Simulation summary

According to DFT-r2SCAN, the (100) Pd2CuIn surface in I4/mmm, tetragonal (10.1 Å film) has a mean NN distance of 2.684 angstrom, a slab thickness d between the centres of the outermost atoms of 8.476 angstrom and a minimum interatomic distance of 2.652 angstrom.